Computed values

GaInAlN₃ (C2/m) | DFT (PBEsol) | average nearest-neighbor distance around In (CN = 6) 2.257 Å
Sc₃AlInN₅ (Cm) | DFT (PBEsol) | average nearest-neighbor distance around In (CN = 6) 2.285 Å | average nearest-neighbor distance around Al (CN = 6) 2.142 Å